When TaTiW4 in C2/m is calculated with DFT-r2SCAN, the volume is 16.3 Å^3/atom.
When MoHf2SiC4 in P3m1, #156 (P3m1 atomic arrangement with 40% mixed pairs) is calculated with DFT-HSE06, the theoretical electronic band gap is 0.00 eV.
We ran DFT-HSE06 on Pt4Ce3Ge2Si2 in Immm, #71 (remark: doubtful: the cells may be in different spin or electronic states, so their differences needn't come from the stated change) and found that its net magnetization is 0.31 Bohr magnetons per atom.
When InGa4AlP6 in Pmm2 is calculated with DFT-PBEsol, the theoretical lowest direct bandgap is 1.412 eV.
When Zr3TiSe8 (zirconium titanium selenide) in Cmmm, #65 is calculated with DFT-HSE06, the lattice constant a is 8.981 angstrom, the lattice parameter b is 9.036 angstrom, the lattice constant c is 7.540 angstrom, the ρ is 5.174 g/cm³ and the average distance from each atom to its closest neighbor is 2.570 angstrom.
We ran TM on Cd5S4Se in I4/m, #87 (+1% axial strain in the [001] direction) and found that its strong optical absorption onset E_onset at 10 μm⁻¹ is 2.608 eV, its reflectivity at 589 nm is 30.55 %, its optical constant n at 589 nm is 3.462, its extinction coefficient k at 589 nm is 0.170, its optical constant n at 193 nm is 1.530 and its extinction coefficient k at 193 nm is 1.853.
When Cu2SiS3 in Imm2, #44 is calculated with DFT-PBEsol, the volume is 17.1 Å^3/atom.
When Hf6ZnBi2 in P-62m is calculated with SevenNet-0 (machine-learned potential), the c44 is 30.87 GPa, the polycrystalline Poisson's ratio ν (Hill average) is 0.404, the isotropic aggregate VP is 3.139 km s⁻¹, the transverse elastic wave velocity in the polycrystal is 1.262 km s⁻¹ and the ΘD (elastic) is 151.2 K.